First-principles data

crystal & space group & system & theory & remark & result \\
\hline
wurtzite ZnO & P63mc & vacancy of O, net spin 0 μB at charge +2 and 1 μB at charge +1 & DFT-HSE06 & one charge is never the lowest (negative U); from an extrapolated curve; such values missed their lab check & reorganisation energy λ for q = +1, starting at the q = +2 equilibrium geometry 1.05 eV; HR factor, q = +1, starting at the q = +2 geometry 58 \\
gas-phase electron-impact dissociative ionization e + WOCl4(OH2) → WCl4(OH2)⁺ + O + 2e & - & - & r2SCAN-D4//ωB97X-D3(BJ) & not checked against measurements & thermodynamic threshold (T = 0 K) 13.81 eV \\
F/W(100) (bcc) with one F adatom per cell & - & 161 Å² surface cell & DFT-r2SCAN & the bare face reconstructs in this cell & average W–F bond length between deposited atoms and the substrate 1.89 angstrom \\
CH2CHC(a) → CHCHC(a) + H(a) on NiSi(111)-Ni/Si & - & - & optB88-vdW//rev-vdW-DF2 & not checked against measurements & reaction energy with each species adsorbed separately -0.20 eV \\
amorphous InGaZnO4 & - & In atom (neighbours O at 2.05, 2.06, 2.13 and 2.39 Å; H at 1.91 Å; nearest metal Zn at 3.17 Å; 1.86 Å from the defect) at an O vacancy holding one H (charge +1; as H on metal; the missing O was bonded to 3 In and 1 Ga; nearest metals In at 1.9 Å, In at 2.1 Å, Ga at 2.4 Å, In at 2.4 Å and Ga at 3.3 Å) & HSE06 on r2SCAN geometries & such values missed their lab check, which had only other elements; a learned potential made the glass; includes a lasting rearrangement of the glass & C_Q(¹¹⁵In) 290 MHz; EFG tensor asymmetry 0.77 \\
In-Ga-Zn oxide (amorphous, 10:1:1 metal atomic ratio) & - & O atom (bonded to 4 In; 3.31 Å from the defect) at interstitial H (charge -1; as a hydroxyl; nearest metals In at 2.6 Å, In at 2.6 Å, In at 2.8 Å, In at 2.9 Å and In at 3.0 Å) & DFT-r2SCAN & not checked against measurements; a learned potential made the glass; it may ionize in a larger cell; metals trap two of the electrons, and in HSE06 such forms are almost never as stable as charge +1; includes a lasting rearrangement of the glass; without the cell's charged background, about 0.2 eV higher per unit of positive charge; with the core hole its sign may differ & initial-state chemical shift of the O 1s binding energy from its mean in the defect-free film -0.13 eV; defect-induced initial-state shift in the O 1s binding energy of the same atom -0.18 eV \\
the reaction CCHC(C)CHO* → CCHC(C)CO* + H* on Ru(10-11) & - & - & optB88-vdW//rev-vdW-DF2 & the same calculation in rev-vdW-DF2 missed its lab check & reaction barrier measured from the adsorbed reactant 0.91 eV \\
reaction Mo(cyclo[C(CHCH3)CHCHCHCH])(EtCp)* → Mo(EtCp)* + cyclo[C(CHCH3)CHCHCHCH]* on Mo(110) & - & - & rev-vdW-DF2 & - & stretched Mo-C bond length in the TS geometry (bond breaking) 3.19 angstrom; transition-state imaginary-mode wavenumber with immobile slab atoms, sign dropped 154 cm⁻¹; q_Bader(ads) at the TS -1.17 e; ZPE correction to the forward barrier -0.04 eV \\